- Fe2Ni5 (C2/m): MACE-MPA-0 (machine-learned potential) lowest optical phonon at the zone centre (negative if imaginary) 116.2 cm⁻¹